When Co4N [Pm-3m] (biaxially strained by +2.25% in the (001) plane) is calculated with DFT (r2SCAN), the magnetic moment per atom is 1.4 μB/atom.
We ran DFT (PBEsol) on Ge3SeTe2 [P3m1] and found that its elastic stiffness constant C33 is 54.92 GPa, its elastic stiffness constant C44 is 40.21 GPa, its ν (Hill average) is 0.210, its longitudinal wave velocity of the polycrystalline aggregate is 3.795 km s⁻¹, its transverse elastic wave velocity in the polycrystal is 2.299 km s⁻¹ and its θ_D from the mean sound velocity is 260.0 K.
We ran SevenNet-0 (machine-learned potential) on Fe3Pt12Cu [P4/mmm] (remark: not the ground state) and found that its elastic stiffness constant C44 is 76.88 GPa, its ν (Hill average) is 0.394, its longitudinal wave velocity of the polycrystalline aggregate is 4.154 km s⁻¹, its transverse elastic wave velocity in the polycrystal is 1.738 km s⁻¹ and its θ_D from the mean sound velocity is 239.3 K.
We ran AM05 on MnB4 [Pnnm] (biaxially strained by +1% in the (100) plane) and found that its DOS within ~0.2 eV of E_F is 0.198 states/eV per atom, its spin polarization near E_F is -16.45 % and its max. atomic spin moment m_s is 0.545 μB.
When SrMnSb [P4/nmm] (at 4.5 GPa) is calculated with SevenNet-l3i5 (machine-learned potential), the elastic stiffness constant C44 is 13.71 GPa, the ν (Hill average) is 0.318, the longitudinal wave velocity of the polycrystalline aggregate is 3.376 km s⁻¹, the transverse elastic wave velocity in the polycrystal is 1.745 km s⁻¹ and the θ_D from the mean sound velocity is 201.8 K.
When SbGaO3 [Cm] is calculated with DFT (PBEsol), the computed smallest direct gap is 2.921 eV.
When chalcostibite CuSbS2 [Pnma] (at 4.5 GPa) is calculated with DFT (PBEsol) (remark: doubtful: the result may have an error that comes from the set-up or the analysis), the electron effective mass is 0.34 m_0.
When AgAu3In [C2/c] is calculated with DFT (PBEsol), the density is 15.31 g/cc, the average nearest-neighbor distance ⟨d_NN⟩ is 2.886 Å, the cell parameter a is 5.116 Å, the unit cell dimension b is 14.54 Å, the c-axis lattice parameter is 5.067 Å and the cell angle beta (conventional cell) is 110.5 °.
We ran DFT (PBEsol) on Na3MnCl5 [I4/mcm] and found that its harmonic mean of the directional hole effective masses is 2.490 m_0 and its max. atomic spin moment m_s is 4.203 μB.
We ran hybrid DFT (HSE06) on Au4Ag2In3 [C2/m] and found that its heat of formation is -0.1 eV per atom.
When stannite Cu2CdSnS4 [I-42m] is calculated with PET-OMat-S (machine-learned potential), the cell volume per atom is 22 Å³ per atom.
We ran DFT (PBEsol) on MgYPd [P6_3/mmc] and found that its cell volume per atom is 21 Å³ per atom.
We ran DFT (r2SCAN) on ZrTaCSn [P-3m1] and found that its computed band-gap energy is 0.0 eV.
When Pb2ZrSnO6 [Pmm2] (biaxially strained by +1% in the (001) plane) is calculated with DFT (PBEsol), the cell volume per atom is 14 Å³ per atom.
When Hf2NbMn3 [R-3m] is calculated with optB86b-vdW, the heat of formation is -0.2 eV per atom.
We ran hybrid DFT (HSE06) on SrMnP [P4/nmm] (P = 4.5 GPa) (remark: doubtful: the cell isn't fully relaxed) and found that its cell volume per atom is 21 Å³ per atom.